At the r2SCAN+rVV10 level, a surface Ni atom (bonded to 6 Si, and to Nb of the adsorbate; 1.3 Å below the adsorbate-free surface's top heavy atom; one of 2 alike) beside reacted NbCl5 (split into Cl3Nb (on Ni and Si), Cl (on Si) and Cl (on Ni and Si)) on bare Pnma-NiSi(010) (shortest cell edge along b) (coverage 0.89 per nm²) (remark: the thin slab distorts; the surface is metastable, as it has a lower form; other products may be lower) shows a minimum bond distance r_min(Ni–Si) of 2.31 Å, a largest bonded Ni–Si distance of 2.51 Å and an interatomic distance of the Ni-Nb bond (substrate to adsorbate) of 2.73 Å.